{"formula": "PH(NH2) + H⁺ dissociation channel of isolated PH2(NH2)⁺", "xc": "ωB97M-V//ωB97X-D3(BJ)", "remark": "not checked against measurements; a structure keeps a stray imaginary mode", "fragmentation energy at 0 K [eV]": 8.10}